orthorhombic BaCd2Pd [Cmcm] by PET-OMat-S (machine-learned potential) (remark: without LO-TO splitting) -> highest phonon wavenumber at q = 0 (without LO–TO splitting) 132 1/cm
tetragonal FeSn4 [P4/mcc] by r2SCAN (remark: doubtful) -> V/N 23 Å^3/atom